Computed values

triclinic SrSi7P10 (P1) | r²SCAN | band gap temperature coefficient near 300 K at fixed lattice (r2SCAN phonons) -0.417 meV/K